Simulation summary

r2SCAN gives an interstitial H atom neighboring a P-on-In antisite in zinc-blende InP (charge +1, C3v symmetry, local vibrational mode: the 7th highest of 9 found about its light atoms, mostly of atoms other than the defect's H and P, in a phonon gap) (remark: further local modes may be missing) a highest proportion of the mode's vibrational kinetic energy localised on any one of the 3 P neighbours 2.27 Å from the P of the defect of 0.30, a proportion of the mode's vibrational kinetic energy localised on one P neighbour 2.27 Å from the P of the defect (2nd highest of 3 such neighbours) of 0.30 and a KE_atom/KE_mode for P at 2.27 Å from the defect P (rank 3 of 3 such atoms, largest share first) of 0.28. ωB97M-V/SMD//B3LYP-D4 gives the aqueous cleavage of the In-N bond of In(OH)F(H2O)-NHIn(OH)2(H2O) (a cluster model of InN) by water (3 further explicit waters, in pure water, hydrolysis) (remark: this method missed its lab check; the metal has fewer neighbors than in many solids, so may react far more easily than its film; the metal may hold too few waters; ωB97M-V's barriers on metals are below measured ones; forms with a further bridge, which can be much lower, were left out) a free energy of activation ΔG_act (25 °C, max. rise from reactants or any prior minimum) of 63.7 kJ mol⁻¹ and a log10 of the reaction rate per bond in 1/s from the Eyring equation for pure water at 25 °C of 1.6. r2SCAN on r2SCAN+rVV10 geometries gives a surface O atom (bonded to Si, and to Cr of the adsorbate; 0.4 Å below the adsorbate-free surface's top heavy atom) beside the adsorbed product of the step O-H* + CrO2Cl2 → O-CrO2Cl* + HCl on α-cristobalite SiO2 (101) with silanol number α_OH = 4.9 nm⁻² (single silanols) (0.61 nm⁻² coverage) (remark: the product may have lower forms) a Bader effective charge of oxygen in the ground state of -1.24 e. r2SCAN + T-matrix and Boltzmann transport gives an Ir-on-Si substitution in beta-Si3N4 (charge state +1, free-carrier scattering neglected, directionally averaged) (remark: this method missed its lab check on dopants that give free carriers; the defect's scattering is probably a little low; this method makes the pure crystal's conductivity far too high; a defect's relative effect may be much too large) a defect concentration n_d that lowers κ_L by 10% at 300 K of 1.2e+18 cm⁻³ and a defect concentration n_d that lowers κ_L by 50% at 300 K of 2.2e+19 cm⁻³. HSE06 + transition-state theory with r2SCAN prefactors gives interstitial H in amorphous In-Sb-O with an In/Sb atomic ratio of 5/1 (site-averaged) (remark: a learned potential made the glass; not checked against measurements; in r2SCAN it would probably ionise first at some sites) a log10(rate/s⁻¹) at T = 100 °C, metal-bound H hopping to another metal by the lowest-barrier path, charge -1 of 5.8, a log10(rate/s⁻¹) at T = 250 °C, metal-bound H hopping to another metal by the lowest-barrier path, charge -1 of 7.8 and a log10(rate/s⁻¹) at T = 400 °C, metal-bound H hopping to another metal by the lowest-barrier path, charge -1 of 9.0. r2SCAN+rVV10//rev-vdW-DF2 predicts that the reaction WO(C6H6)* → WO* + C6H6* on W(110) (remark: this method puts whole depositions too far uphill; an adsorbate's ring lies on the surface, and has nearly left its metal) has a reaction energy for separately adsorbed reactants and products of 0.59 eV. HISS + one-dimensional multiphonon theory with HSE06 coupling gives an Ag-on-Hf substitution in ordered Hf0.5Zr0.5O2 (#7) (net magnetization 1 μB (q = -2), 0 μB (q = -3)) (remark: the host also self-traps holes; from an extrapolated curve; other routes probably dominate; depends on where the coupling is taken; such values missed their lab check badly, and real capture can be far faster) a direct multiphonon hole capture cross-section at 300 K, charge state -3 of 7.4e-24 cm². RPBE//rev-vdW-DF2 predicts that CH3CH2OH* → CH3CH2O* + H* on Ru(0001) already carrying 5.9 × 10¹⁴ Cl adatoms/cm² (in-plane cell area 1.02 nm²) has an activation barrier relative to the adsorbed reactant of 1.09 eV, a reverse activation barrier from the separately adsorbed products of 0.67 eV and a coverage-induced shift of the transition-state energy from its clean-surface value, both relative to the gas phase of 0.08 eV.